Simulation summary

Task: estimate the GGA-PBE result for tetragonal tungsten disilicide (001) (I4/mmm) (15.6 Å thick film).
Answer: density of states within about 0.2 eV of the Fermi level 0.353 states/eV per atom

Task: estimate the WC result for a (0001) film of Al (about 12 Å thick, with Fe for the outermost Al).
Answer: density of states within about 0.2 eV of the Fermi level 1.128 states/eV per atom, spin polarisation near the Fermi level -56.49 % and largest spin moment on one atom 2.605 μB

Q: What does PBE+D3(BJ) give for Sn4As3 (R-3m) (remark: doubtful)?
A: The density of states within about 0.2 eV of the Fermi level is 0.345 states/eV per atom.

Task: estimate the LDA+SOC result for Mg3Au (0001) (P63/mmc) (12.9 Å thick film).
Answer: density of states within about 0.2 eV of the Fermi level 0.352 states/eV per atom

Task: estimate the vdW-DF2 result for Co2Ni (0001) (P-3m1) (6.0 Å thick film).
Answer: density of states within about 0.2 eV of the Fermi level 1.351 states/eV per atom, spin polarisation near the Fermi level -79.18 % and largest spin moment on one atom 1.666 μB

Q: What does GGA-PBEsol give for PtPdGeSi (010) (P21/m) (3.6 Å thick film)?
A: The density of states within about 0.2 eV of the Fermi level is 0.674 states/eV per atom.

Q: What does GGA-PBEsol give for Hf3ZrN4 (010) (C2/m) (6.4 Å thick film)?
A: The density of states within about 0.2 eV of the Fermi level is 0.431 states/eV per atom.

Task: estimate the GGA-PBEsol result for WCu5 (10-10) (P6322) (7.7 Å thick film).
Answer: density of states within about 0.2 eV of the Fermi level 0.826 states/eV per atom

Task: estimate the GGA-PBEsol result for Ag2GaSn (11-20) (P-6m2) (4.8 Å thick film).
Answer: density of states within about 0.2 eV of the Fermi level 0.439 states/eV per atom

Q: What does GGA-PBE give for CoNiAl2 (110) (P4/mmm) (11.9 Å thick film)?
A: The density of states within about 0.2 eV of the Fermi level is 0.564 states/eV per atom.

Q: What does r²SCAN give for the (110) surface of B2 PdCu (Pm-3m) (8.5 Å film) (remark: doubtful)?
A: The density of states within about 0.2 eV of the Fermi level is 0.629 states/eV per atom.

Q: What does GGA-PBEsol give for Heusler CrFe2Al (110) (5.9 Å thick film) (remark: doubtful)?
A: The density of states within about 0.2 eV of the Fermi level is 1.077 states/eV per atom, the spin polarisation near the Fermi level is -36.64 % and the largest spin moment on one atom is 1.740 μB.

Task: estimate the r²SCAN result for CoNiGeSi (001) (P21/m) (5.9 Å thick film).
Answer: density of states within about 0.2 eV of the Fermi level 0.475 states/eV per atom

Q: What does DFT-LDA give for ZrAlC2 (110) (P4/mmm) (11.4 Å thick film)?
A: The density of states within about 0.2 eV of the Fermi level is 0.601 states/eV per atom.

Q: What does GGA-PBE give for the (10-11) surface of Pt2Cu3 (R-3m) (9.2 Å film)?
A: The density of states within about 0.2 eV of the Fermi level is 0.681 states/eV per atom.

Q: What does r²SCAN give for PtAu (11-20) (P-6m2) (9.7 Å thick film) (remark: doubtful)?
A: The density of states within about 0.2 eV of the Fermi level is 0.623 states/eV per atom.